## PdTi6Sb2 (space group P-62m)
DFT-r2SCAN results
phonon-limited resistivity at 300 K: 66.6 μΩ cm

## HgAg2GeTe4 (space group I-4), (001) biaxial strain, ε = -1.5%
r2SCAN+D3(BJ)+SOC results
energy relative to the unstrained cell: 1.713 meV/atom
mean in-plane stress, positive in tension: -0.589 GPa

## InGa3P2Sb2 (space group Pm)
PBEsol+D3(BJ) results
density of states within about 0.2 eV of the Fermi level: 0.042 states/eV per atom

## YLaSeS (space group R3m)
PET-MAD-S 1.6 (machine-learned potential) results
volume: 24.8 Å³/atom

## WTi (space group P21/m)
DFT-PBEsol results
electron-phonon coupling constant λ: 0.586
electrons' mean free path at 300 K: 3.770 nm

## BeNaAs (space group P4/nmm)
DFT-r2SCAN results
energy of formation: -0.52 eV/atom

## Ni4RhFe (space group Amm2)
DFT-HSE06 results
remark: doubtful: the cell isn't fully relaxed
volume: 12.1 Å³/atom

## ZnLuPO (space group R-3m), [1-100] axis strained uniaxially by -2.4%
DFT-r2SCAN results
remark: doubtful
static permittivity: 17.7

## BaNa2La (space group P4/mmm)
DFT-PBEsol results
remark: without LO-TO splitting
top optical phonon: 135 cm-1

## AlTa2 (space group I4/mmm)
SOGGA results
lowest optical phonon at the zone centre (negative if imaginary): 149.0 cm⁻¹

## In2Pd3Au (space group Amm2)
N12 results
volume: 16.9 Å³/atom

## PtZrHfSe6 (space group P3m1), +1% biaxial (0001) strain at constant perpendicular cell length
optPBE-vdW results
energy relative to the unstrained cell: 2.103 meV/atom
mean in-plane stress, positive in tension: 1.369 GPa